HSE06 gives substitutional Cu on the Au site (site 1 of 3) in La$_{2}$Au$_{4}$Ga$_{3}$Si in #21 (1 out of 12) a substitution energy E$_{sub}$ of 0.6 eV. PBEsol predicts that substitutional Pt on the Co site (site 1 of 2) in Co$_{2}$Si in #62 (1 out of 16) has a substitution energy E$_{sub}$ of 0.1 eV. MACE-MPA-0 (machine-learned potential) predicts that substitutional Ca on the Y site (site 1 of 3) in Y$_{3}$Sc$_{2}$In$_{2}$N$_{7}$ in #160 (1 out of 9) has a substitution energy E$_{sub}$ of 1.2 eV. r2SCAN predicts that substitutional Zr on the Sn site in RaB$_{2}$SnO$_{6}$ in #148 (1 out of 7) (remark: doubtful: the cell isn't fully relaxed) has a substitution energy E$_{sub}$ of -5.8 eV. SevenNet-0 (machine-learned potential) predicts that substitutional Pb on the Sn site in Ag$_{7}$Sn in #225 (1 out of 4) has a substitution energy E$_{sub}$ of 0.4 eV. PBEsol+D3(BJ) predicts that Hg substituting for Al (site 1 of 3) in InGa4Al3As8 in Pm (1 in 6) (remark: doubtful: it includes the strain energy of another functional's geometry) has a substitution energy E$_{sub}$ of 1.7 eV. PET-OMat-S (machine-learned potential) gives substitutional In on the Ge site (site 1 of 3) in ordered Ge$_{1.5}$Si$_{1.5}$C$_{2}$ in #44 (1 out of 15) a substitution energy E$_{sub}$ of 0.6 eV. SevenNet-l3i5 (machine-learned potential) predicts that Ga substituting for B in NaBC in P-6m2 (1 in 12) has a substitution energy E$_{sub}$ of 2.5 eV. r2SCAN predicts that substitutional Pb on the Si site (4-fold site) in CaNiSi$_{2}$ in #15 (1 out of 16) has a substitution energy E$_{sub}$ of 1.7 eV. r2SCAN gives Hf substituting for Sc in Sc2RuBi in P4/mmm (1 in 16) a substitution energy E$_{sub}$ of 0.5 eV. r2SCAN predicts that Li substituting for W in hexagonal WSi2 in P6222 (1 in 9) has a substitution energy E$_{sub}$ of 1.4 eV. N12 predicts that Lu substituting for Mg (6-fold site) in Mg3Nb6O11 in P-3m1 (1 in 6) (remark: doubtful: it includes the strain energy of another functional's geometry) has a substitution energy E$_{sub}$ of -0.4 eV.